{"compound": "monoclinic lithium gold chloride Li5AuCl6", "space_group": "C2/m, #12", "method": "LDA", "average electron effective mass [m₀]": 0.90}